H-transfer step from adsorbed CH3C(CH3)N to the W(110) surface, CH3C(CH3)N* → CH3C(CH2)N* + H* / RPBE//rev-vdW-DF2 (remark: not checked against measurements) / surface reaction energy ΔE, each adsorbate in its own cell -0.59 eV